First-principles data

formula, symmetry, functional, result, observed
Nb5Pd4P4, "I4/m, no. 87", r²SCAN+rVV10, density ρ 8.70 g/cm3; energy relative to the most stable decomposition products 13 meV/atom; cohesive energy per atom 5.90 eV atom⁻¹; N(E_F) 0.41 per eV per atom, -
Li3Y2AgSi4, "P-4m2, no. 115", DFT (r2SCAN), density ρ 3.88 g/cm3; energy relative to the most stable decomposition products 4 meV/atom; cohesive energy per atom 3.98 eV atom⁻¹; N(E_F) 0.23 per eV per atom, -
ZnBe3Se4, "I-42m, no. 121", DFT (r2SCAN), density ρ 4.59 g/cm3; energy relative to the most stable decomposition products 15 meV/atom; cohesive energy per atom 3.77 eV atom⁻¹, -
BaRe2O8, I-4, DFT (r2SCAN), density ρ 5.22 g/cm3; energy relative to the most stable decomposition products 22 meV/atom; cohesive energy per atom 5.81 eV atom⁻¹, BaRe2O8 (phase not stated): density 5.91 g/cm³
BiSeI, Pnma, r²SCAN+rVV10, density ρ 6.75 g/cm3; energy relative to the most stable decomposition products 56 meV/atom; cohesive energy per atom 2.67 eV atom⁻¹, "density 7.16 g/cm³ (298 K, X-ray)"
LiCu2(BF4)F4, "P2_1/c, no. 14", r²SCAN+rVV10, density ρ 3.82 g/cm3; cohesive energy per atom 4.41 eV atom⁻¹, -
RbK(IO3)2, "P2_1/c, no. 14", DFT (r2SCAN), density ρ 3.99 g/cm3; energy relative to the most stable decomposition products 47 meV/atom; cohesive energy per atom 3.07 eV atom⁻¹, -
RbK2Si3B2O10Cl, P1, DFT (r2SCAN), density ρ 2.93 g/cm3; cohesive energy per atom 5.80 eV atom⁻¹, -
CaWN2, "P6_3/mmc, no. 194", DFT (r2SCAN), density ρ 9.32 g/cm3; energy relative to the most stable decomposition products -80 meV/atom; cohesive energy per atom 6.00 eV atom⁻¹, -
delafossite CuCoO2, "R-3m, no. 166", r²SCAN+U, density ρ 6.54 g/cm3; energy relative to the most stable decomposition products -10 meV/atom, -
LaCu2, P6/mmm, DFT (r2SCAN), density ρ 7.14 g/cm3; energy relative to the most stable decomposition products -35 meV/atom; cohesive energy per atom 4.10 eV atom⁻¹; N(E_F) 0.60 per eV per atom, -
LuThO3Cl, "P4/nmm, no. 129", optB86b-vdW, density ρ 8.59 g/cm3, -
Rb2SbCl5, "I4mm, no. 107", r²SCAN+rVV10, density ρ 3.16 g/cm3; energy relative to the most stable decomposition products 18 meV/atom; cohesive energy per atom 3.11 eV atom⁻¹, -
CaSnN2, "P6_3/mmc, no. 194", DFT (r2SCAN), density ρ 5.93 g/cm3; energy relative to the most stable decomposition products 25 meV/atom; cohesive energy per atom 4.31 eV atom⁻¹, -
LaBeN2, "I-42d, no. 122", DFT (r2SCAN), density ρ 6.05 g/cm3; N(E_F) 0.51 per eV per atom, -
Li2BeO2, "P-3m1, no. 164", r²SCAN+rVV10, density ρ 2.64 g/cm3; energy relative to the most stable decomposition products 379 meV/atom; cohesive energy per atom 4.60 eV atom⁻¹, -
AgI, "P6_3/mmc, no. 194", r²SCAN+rVV10, density ρ 6.89 g/cm3; energy relative to the most stable decomposition products 23 meV/atom; cohesive energy per atom 2.56 eV atom⁻¹, "AgI (iodargyrite, P63mc): density 5.684 g/cm³; AgI (phase not stated): cohesive energy 108.5 kcal/mol (298 K)"
YIr3GaSi, "Pmma, no. 51", DFT (r2SCAN), density ρ 12.76 g/cm3; cohesive energy per atom 6.35 eV atom⁻¹; N(E_F) 0.383 per eV per atom, -
elpasolite Cs2LiYCl6, "Fm-3m, no. 225", r²SCAN+rVV10, density ρ 3.40 g/cm3; energy relative to the most stable decomposition products -28 meV/atom; cohesive energy per atom 4.08 eV atom⁻¹, density 3.31 g/cm³
2H-MoTe2, "P6_3/mmc, no. 194", rev-vdW-DF2, density ρ 7.66 g/cm3; energy relative to the most stable decomposition products -77 meV/atom, density 7.7 g/cm³
Fe4(OH)F7, P1, r²SCAN+U, density ρ 4.49 g/cm3; energy relative to the most stable decomposition products 28 meV/atom, -
Cs2CuScCl6, "Fm-3m, no. 225", r²SCAN+rVV10, density ρ 3.80 g/cm3; energy relative to the most stable decomposition products 21 meV/atom; cohesive energy per atom 3.91 eV atom⁻¹, -
LiLuO2, "R-3m, no. 166", DFT (r2SCAN), density ρ 7.72 g/cm3; energy relative to the most stable decomposition products 76 meV/atom; cohesive energy per atom 6.00 eV atom⁻¹, -
ThCoAsH2, "P6_3/mmc, no. 194", DFT (r2SCAN), density ρ 9.92 g/cm3; energy relative to the most stable decomposition products -17 meV/atom; cohesive energy per atom 4.42 eV atom⁻¹; N(E_F) 0.19 per eV per atom, -
KPCl6, "R-3, no. 148", r²SCAN+rVV10, density ρ 2.45 g/cm3; energy relative to the most stable decomposition products 33 meV/atom; cohesive energy per atom 2.70 eV atom⁻¹, -
NiSi, "Pmmn, no. 59", DFT (r2SCAN), density ρ 6.37 g/cm3; cohesive energy per atom 5.07 eV atom⁻¹; N(E_F) 0.252 per eV per atom, NiSi (Pnma): density 5.93 g/cm³
MgI3(SCN), "Pmn2_1, no. 31", r²SCAN+rVV10, density ρ 3.63 g/cm3; energy relative to the most stable decomposition products 202 meV/atom; cohesive energy per atom 3.44 eV atom⁻¹, -
Na2Sm3O(BO3)3, P1, DFT (r2SCAN), density ρ 4.90 g/cm3, -
Li2MgTl, "F-43m, no. 216", DFT (r2SCAN), density ρ 5.16 g/cm3; energy relative to the most stable decomposition products 5 meV/atom; cohesive energy per atom 1.99 eV atom⁻¹; N(E_F) 0.28 per eV per atom, -
ScTiH4, "P4/mmm, no. 123", DFT (r2SCAN), density ρ 3.31 g/cm3; energy relative to the most stable decomposition products -4 meV/atom; cohesive energy per atom 3.66 eV atom⁻¹; N(E_F) 0.07 per eV per atom, -
NaLi5N2, "P6/mmm, no. 191", DFT (r2SCAN), density ρ 1.47 g/cm3; energy relative to the most stable decomposition products 44 meV/atom; cohesive energy per atom 2.66 eV atom⁻¹, -
BaIr2In6Ga3, "P6/mmm, no. 191", DFT (r2SCAN), density ρ 8.79 g/cm3; energy relative to the most stable decomposition products -49 meV/atom; cohesive energy per atom 3.77 eV atom⁻¹; N(E_F) 0.17 per eV per atom, -